DFT results

Crystal, Space group, System, Functional, Remark, "Change in work of separation per Cu solute atom vs. the undoped crystal, without surface relaxation [eV]", Theoretical cohesive strength for rigid-block separation [GPa], Relative change in peak traction with respect to the pure crystal [%]
Fe, Im-3m, "cleavage through a sheet of Cu on Fe sites in the (110) plane, 4.55 Cu per nm² or 1 per 4 primitive cells of the plane, neutral cell, cut between atomic planes 1.97 Å apart", GGA-PBEsol, not checked against measurements, -0.68, 36.6, -9.5